First-principles data

At the rVV10 level, a neutral Sn vacancy in VSnS3Te (P3m1) (24-atom cell, from the pure elements) shows a ΔE_f of 4.68 eV.
According to PET-OMat-S (machine-learned potential), a neutral Ca vacancy in Ca2Ni4InSi3 (P-4m2, No. 115) (30-atom cell, from the pure elements) has a ΔE_f of 3.21 eV.
According to BEEF-vdW, a neutral Pd vacancy (10-fold site) in Ti3Co2Pd2As4 (Pm, No. 6) (33-atom cell, from the pure elements) (remark: doubtful: it includes the strain energy of another functional's geometry) has a ΔE_f of 0.65 eV.
According to WC, a neutral F vacancy in Tl2PdCuF6 (I4/mmm) (30-atom cell, from the pure elements) (remark: doubtful: it includes the strain energy of another functional's geometry) has a ΔE_f of 2.79 eV.
According to LAK, a neutral interstitial O atom in ZrPd9Sb2 (P4/mmm, No. 123) (24-atom cell, from the pure elements) (remark: doubtful: it includes the strain energy of another functional's geometry) has a ΔE_f of -0.83 eV.
According to DFT-r2SCAN, neutral interstitial Ti in KTi2F7 (Cmmm, No. 65) (30-atom cell, from the pure elements) (remark: doubtful: the cell may not be fully relaxed) has a ΔE_f of 1.74 eV.
At the WC level, a neutral Sr vacancy (site 2 of 2) in NaSr2InBr6 (R3, No. 146) (30-atom cell, from the pure elements) (remark: doubtful: it includes the strain energy of another functional's geometry) shows a ΔE_f of 5.27 eV.
According to DFT-HSE06, a neutral Ti vacancy (site 1 of 3) in ZrTi3Pt4Si4 (Pm) (24-atom cell, from the pure elements) (remark: doubtful: it includes the strain energy of another functional's geometry) has a ΔE_f of 3.41 eV.
At the PET-OMat-S (machine-learned potential) level, a neutral Si vacancy in Co4ZnSi3 (R3, No. 146) (32-atom cell, from the pure elements) shows a ΔE_f of 3.13 eV.
According to DFT-r2SCAN, a neutral Al vacancy in PtNi3Al4 (I4/mmm) (32-atom cell, from the pure elements) has a ΔE_f of 2.40 eV.
According to TM, a neutral Li interstitial in Hf2Se3Te (P2/m) (24-atom cell, from the pure elements) (remark: doubtful: it includes the strain energy of another functional's geometry) has a ΔE_f of -1.49 eV.
At the OFR2 level, a neutral Sr vacancy in SrZn2GeSi (I4mm, No. 107) (25-atom cell, from the pure elements) (remark: doubtful: it includes the strain energy of another functional's geometry) shows a ΔE_f of 2.77 eV.
According to PET-OMat-S+D3(BJ) (machine-learned potential), a neutral Se antisite on the Te site (next to 1 Hf and 2 Zr) in HfZrSe3Te (Pm, No. 6) (24-atom cell, from the pure elements) has a ΔE_f of -0.71 eV.
According to DFT-r2SCAN, a neutral Te vacancy in Sc5SbTe4 (I4/m, No. 87) (30-atom cell, from the pure elements) has a ΔE_f of 2.99 eV.
According to PET-MAD-S 1.6 (machine-learned potential), a neutral As vacancy (site 2 of 2) in Ca8As5S (I-4, No. 82) (28-atom cell, from the pure elements) has a ΔE_f of 1.87 eV.
At the SevenNet-0 (machine-learned potential) level, a neutral Te antisite on the Pb site (site 5 of 6) in Pb6Cd2SeTe7 (Pm, No. 6) (32-atom cell, from the pure elements) shows a ΔE_f of 1.19 eV.
At the DFT-r2SCAN level, a neutral Si vacancy (next to 2 Mo, 5 Si and 3 W) in W2Mo2GeSi7 (Cm) (36-atom cell, from the pure elements) shows a ΔE_f of 2.79 eV.
According to DFT-HSE06, a neutral Sc-on-In antisite in Sc3In2Al (P4/mmm) (24-atom cell, from the pure elements) (remark: doubtful: it includes the strain energy of another functional's geometry) has a ΔE_f of 0.83 eV.
At the DFT-r2SCAN level, a neutral Mg vacancy (site 2 of 2) in Mg2ScSbO6 (R3) (40-atom cell, from the pure elements) shows a ΔE_f of 9.62 eV.
At the PBEsol+D3 level, a neutral O vacancy (4-fold site) in Al3PO7 (R3m, No. 160) (33-atom cell, from the pure elements) (remark: doubtful: it includes the strain energy of another functional's geometry) shows a ΔE_f of 5.37 eV.
According to DFT-PBEsol, a neutral N vacancy (site 1 of 3) in TaMo3CN3 (P3m1, No. 156) (32-atom cell, from the pure elements) has a ΔE_f of 1.90 eV.
According to rev-vdW-DF2, a neutral Cd vacancy (site 2 of 2) in Ba2Cd2Sb3 (C2/m, No. 12) (28-atom cell, from the pure elements) (remark: doubtful: it includes the strain energy of another functional's geometry) has a ΔE_f of 1.29 eV.
According to DFT-r2SCAN, a neutral Ni vacancy (next to 4 Co, 5 Ge and 4 Ni) in CoNiGe (Pmc21, No. 26) (24-atom cell, from the pure elements) has a ΔE_f of 0.43 eV.
According to SevenNet-0 (machine-learned potential), neutral interstitial Cd in CdZn3O4 (P21, No. 4) (32-atom cell, from the pure elements) has a ΔE_f of 2.10 eV.